LAK on r2SCAN geometries gives a Ga atom (bonded to 4 O; 2.48 Å from the defect) at interstitial H (charge +1; as a hydroxyl; nearest metals Ga at 2.5 Å, Zn at 2.5 Å, Zn at 2.9 Å, In at 3.1 Å and In at 3.4 Å) in low-density non-crystalline InGaZnO₄ (mass density 5.24 g/cm³) (remark: such values missed their lab check; a learned potential made the glass) a ⁷¹Ga quadrupolar coupling constant C_Q of -15.3 MHz.

r2SCAN gives a Ga atom (bonded to 6 O at 1.97 to 2.04 Å) in a-InGaZnO (In:Ga:Zn = 3:1:2) (defect-free, quenched sample 3) (remark: such values missed their lab check; a learned potential made the glass) a ⁷¹Ga quadrupolar coupling constant C_Q of -6.5 MHz and a quadrupolar asymmetry parameter η_Q of 0.50.

HSE06 on r2SCAN geometries predicts that a Ga atom (bonded to 4 O; 3.48 Å from the defect) at interstitial H (charge -1; as H on metal; nearest metals In at 1.8 Å, Zn at 2.0 Å, In at 2.8 Å, Ga at 2.9 Å and Zn at 3.2 Å) in amorphous In-Ga-Zn oxide (In:Ga:Zn = 1:3:2) (remark: such values missed their lab check; a learned potential made the glass; usually not the lowest form at this charge) has a ⁷¹Ga quadrupolar coupling constant C_Q of -10.8 MHz.

r2SCAN gives a Ga atom (bonded to 5 O at 1.84 to 2.05 Å) in a-InGaZnO (In:Ga:Zn = 2:2:1) (defect-free, quenched sample 7) (remark: such values missed their lab check; a learned potential made the glass) a ⁷¹Ga quadrupolar coupling constant C_Q of -7.7 MHz and a quadrupolar asymmetry parameter η_Q of 0.36.

r2SCAN gives a Ga atom (bonded to 4 O; 3.53 Å from the defect) at an O vacancy (charge 0; the missing O was bonded to 2 In, 1 Ga and 1 Zn; nearest metals Ga at 1.7 Å, Zn at 1.7 Å, In at 2.5 Å, In at 3.0 Å and Ga at 3.5 Å) in a-InGaZnO (In:Ga:Zn = 5:1:3) (remark: such values missed their lab check; a learned potential made the glass) a ⁷¹Ga quadrupolar coupling constant C_Q of -19.6 MHz and a quadrupolar asymmetry parameter η_Q of 0.60.

LAK on r2SCAN geometries predicts that a Ga atom (bonded to 4 O at 1.83 to 1.91 Å) in non-crystalline In-Ga oxide of metal composition In:Ga = 1:1 (defect-free, quenched sample 1) (remark: such values missed their lab check; a learned potential made the glass) has a ⁷¹Ga quadrupolar coupling constant C_Q of 35.3 MHz.

r2SCAN gives a Ga atom (bonded to 5 O at 1.81 to 2.28 Å) in amorphous Ga2O3 (defect-free, quenched sample 3) (remark: such values missed their lab check; a learned potential made the glass) a ⁷¹Ga quadrupolar coupling constant C_Q of -27.8 MHz and a quadrupolar asymmetry parameter η_Q of 0.70.

HSE06 on r2SCAN geometries gives a Ga atom (bonded to 5 O; 3.54 Å from the defect) at an O vacancy (charge +2; the missing O was bonded to 1 In and 2 Ga; nearest metals In at 1.9 Å, Ga at 2.0 Å, Ga at 2.1 Å, In at 3.3 Å and In at 3.4 Å) in non-crystalline In-Ga oxide of metal composition In:Ga = 1:2 (remark: such values missed their lab check; a learned potential made the glass; includes a lasting rearrangement of the glass; the sign means little, as η is near 1) a ⁷¹Ga quadrupolar coupling constant C_Q of -28.1 MHz.